First-principles data

## amorphous InGaZnO4 of low density (4.75 g/cm³), Ga atom (bonded to 4 O; 3.80 Å from the defect) at an O vacancy (charge +2; the missing O was bonded to 1 In, 1 Ga and 1 Zn; nearest metals Zn at 2.0 Å, In at 2.3 Å, Ga at 2.9 Å, Zn at 3.2 Å and Ga at 3.3 Å)
DFT (r2SCAN) results
remark: such values missed their lab check; a learned potential made the glass
quadrupole coupling C_Q of ⁷¹Ga: -15.3 MHz
field-gradient asymmetry η: 0.80

## amorphous In-Ga-Zn oxide (In:Ga:Zn = 1:3:2), Ga atom (bonded to 4 O; 2.50 Å from the defect) at interstitial H (charge +1; as a hydroxyl; nearest metals Zn at 2.5 Å, In at 2.5 Å, Ga at 2.5 Å, Zn at 2.6 Å and In at 2.7 Å)
LAK on r2SCAN geometries results
remark: such values missed their lab check; a learned potential made the glass
quadrupole coupling C_Q of ⁷¹Ga: 15.3 MHz

## a-InGaZnO (In:Ga:Zn = 1:4:1), Ga atom (bonded to 5 O; 3.53 Å from the defect) at interstitial H (charge +1; as a hydroxyl; nearest metals In at 2.4 Å, Ga at 2.5 Å, Ga at 2.6 Å, Ga at 2.8 Å and Ga at 3.0 Å)
DFT (r2SCAN) results
remark: such values missed their lab check; a learned potential made the glass
quadrupole coupling C_Q of ⁷¹Ga: -15.3 MHz
field-gradient asymmetry η: 0.62

## a-InGaZnO (In:Ga:Zn = 1:3:6), Ga atom (bonded to 4 O at 1.84 to 1.89 Å), quenched structure 4, no defects
LAK on r2SCAN geometries results
remark: such values missed their lab check; a learned potential made the glass
quadrupole coupling C_Q of ⁷¹Ga: -7.8 MHz

## a-In-Ga-O (cation ratio In:Ga = 3:1), Ga atom (bonded to 4 O at 1.81 to 1.91 Å) (the higher in coupling of 2 such), quenched structure 2, no defects
DFT (r2SCAN) results
remark: such values missed their lab check; a learned potential made the glass
quadrupole coupling C_Q of ⁷¹Ga: 19.9 MHz
field-gradient asymmetry η: 0.41

## a-In-Ga-O (cation ratio In:Ga = 1:2), Ga atom (bonded to 4 O; 3.57 Å from the defect) at an O vacancy holding one H (charge -1; as H on metal; the missing O was bonded to 1 In and 3 Ga; nearest metals In at 2.0 Å, Ga at 2.1 Å, Ga at 2.2 Å, Ga at 2.4 Å and Ga at 3.2 Å)
DFT (r2SCAN) results
remark: such values missed their lab check; a learned potential made the glass; metals trap two of the electrons, and in HSE06 such forms are almost never as stable as charge +1
quadrupole coupling C_Q of ⁷¹Ga: 16.9 MHz
field-gradient asymmetry η: 0.71

## amorphous In-Ga-Zn oxide (In:Ga:Zn = 2:2:1), Ga atom (bonded to 4 O; 3.03 Å from the defect) at interstitial H (charge +1; as a hydroxyl; nearest metals In at 2.6 Å, Ga at 2.6 Å, In at 2.7 Å, Ga at 2.7 Å and Ga at 3.0 Å)
HSE06 on r2SCAN geometries results
remark: such values missed their lab check; a learned potential made the glass
quadrupole coupling C_Q of ⁷¹Ga: -9.9 MHz

## a-In-Ga-O (cation ratio In:Ga = 1:5), Ga atom (bonded to 4 O; to 5 O without the defect; 2.13 Å from the defect) at an O vacancy (charge 0; the missing O was bonded to 3 Ga; nearest metals Ga at 1.5 Å, Ga at 1.8 Å, Ga at 2.1 Å, Ga at 3.2 Å and Ga at 3.5 Å)
LAK on r2SCAN geometries results
remark: such values missed their lab check; a learned potential made the glass
quadrupole coupling C_Q of ⁷¹Ga: -20.1 MHz

## amorphous In-Ga oxide (In:Ga = 1:1), Ga atom (bonded to 4 O; 3.50 Å from the defect) at an O vacancy (charge +2; the missing O was bonded to 1 In and 2 Ga; nearest metals Ga at 1.9 Å, In at 2.5 Å, Ga at 2.7 Å, In at 3.4 Å and Ga at 3.5 Å)
HSE06 on r2SCAN geometries results
remark: such values missed their lab check; a learned potential made the glass; includes a lasting rearrangement of the glass; the sign means little, as η is near 1
quadrupole coupling C_Q of ⁷¹Ga: -12.6 MHz

## a-InGaZnO (In:Ga:Zn = 2:1:2), Ga atom (bonded to 4 O; 2.59 Å from the defect) at interstitial H (charge -1; as a hydroxyl; nearest metals Zn at 2.5 Å, In at 2.6 Å, Ga at 2.6 Å, Zn at 2.6 Å and Zn at 2.7 Å)
LAK on r2SCAN geometries results
remark: such values missed their lab check; a learned potential made the glass; it may ionize in a larger cell; metals trap two of the electrons, and in HSE06 such forms are almost never as stable as charge +1; the sign means little, as η is near 1
quadrupole coupling C_Q of ⁷¹Ga: -14.6 MHz

## a-InGaZnO (In:Ga:Zn = 2:1:1), Ga atom (bonded to 5 O; 2.94 Å from the defect) at interstitial H (charge -1; as a hydroxyl; nearest metals In at 2.7 Å, In at 2.8 Å, In at 2.9 Å, Ga at 2.9 Å and Ga at 2.9 Å)
HSE06 on r2SCAN geometries results
remark: such values missed their lab check; a learned potential made the glass; metals trap two of the electrons, and in HSE06 such forms are almost never as stable as charge +1; includes a lasting rearrangement of the glass
quadrupole coupling C_Q of ⁷¹Ga: 12.1 MHz

## a-InGaZnO (In:Ga:Zn = 1:2:1), Ga atom (bonded to 4 O; 3.88 Å from the defect) at interstitial H (charge +1; as a hydroxyl; nearest metals Ga at 2.5 Å, Ga at 2.5 Å, In at 2.6 Å, Ga at 2.9 Å and Ga at 3.3 Å)
LAK on r2SCAN geometries results
remark: such values missed their lab check; a learned potential made the glass
quadrupole coupling C_Q of ⁷¹Ga: -14.5 MHz

## a-Ga-Zn-O (cation ratio Ga:Zn = 2:1), Ga atom (bonded to 4 O; 3.02 Å from the defect) at an O vacancy (charge +2; the missing O was bonded to 2 Ga and 1 Zn; nearest metals Zn at 2.6 Å, Ga at 2.9 Å, Ga at 3.0 Å, Ga at 3.1 Å and Ga at 3.2 Å)
LAK on r2SCAN geometries results
remark: such values missed their lab check; a learned potential made the glass
quadrupole coupling C_Q of ⁷¹Ga: 22.7 MHz

## a-Ga-Zn-O (cation ratio Ga:Zn = 1:2), Ga atom (bonded to 4 O; 2.28 Å from the defect) at interstitial H (charge -1; as a hydroxyl; nearest metals Ga at 2.3 Å, Ga at 2.5 Å, Ga at 2.6 Å, Zn at 3.1 Å and Zn at 3.1 Å)
HSE06 on r2SCAN geometries results
remark: such values missed their lab check; a learned potential made the glass; metals trap two of the electrons, and in HSE06 such forms are almost never as stable as charge +1
quadrupole coupling C_Q of ⁷¹Ga: -14.3 MHz

## a-Ga-Zn-O (cation ratio Ga:Zn = 5:1), Ga atom (bonded to 5 O at 1.81 to 2.10 Å), quenched structure 2, no defects
HSE06 on r2SCAN geometries results
remark: such values missed their lab check; a learned potential made the glass
quadrupole coupling C_Q of ⁷¹Ga: -19.6 MHz

## amorphous In-Ga-Zn oxide (In:Ga:Zn = 4:2:3), Ga atom (neighbours O at 1.81, 1.81 and 1.97 Å; H at 1.58 Å; nearest metal In at 2.91 Å; 1.58 Å from the defect) at an O vacancy holding one H (charge +1; as H on metal; the missing O was bonded to 1 In, 1 Ga and 1 Zn; nearest metals Ga at 2.0 Å, Zn at 2.0 Å, In at 2.2 Å, In at 3.2 Å and In at 3.3 Å)
HSE06 on r2SCAN geometries results
remark: such values missed their lab check; a learned potential made the glass; includes a lasting rearrangement of the glass
quadrupole coupling C_Q of ⁷¹Ga: 28.0 MHz
field-gradient asymmetry η: 0.48

## amorphous Ga2O3, Ga atom (bonded to 5 O; 3.30 Å from the defect) at interstitial H (charge -1; as a hydroxyl; nearest metals Ga at 2.5 Å, Ga at 2.5 Å, Ga at 2.8 Å, Ga at 3.0 Å and Ga at 3.0 Å)
HSE06 on r2SCAN geometries results
remark: such values missed their lab check; a learned potential made the glass; metals trap two of the electrons, and in HSE06 such forms are almost never as stable as charge +1; includes a lasting rearrangement of the glass
quadrupole coupling C_Q of ⁷¹Ga: -7.2 MHz

## a-InGaZnO (In:Ga:Zn = 1:1:2), Ga atom (bonded to 4 O; 2.80 Å from the defect) at interstitial H (charge -1; as a hydroxyl; nearest metals Zn at 2.3 Å, Zn at 2.3 Å, Ga at 2.5 Å, Ga at 2.8 Å and In at 3.0 Å)
HSE06 on r2SCAN geometries results
remark: such values missed their lab check; a learned potential made the glass; metals trap two of the electrons, and in HSE06 such forms are almost never as stable as charge +1
quadrupole coupling C_Q of ⁷¹Ga: 14.7 MHz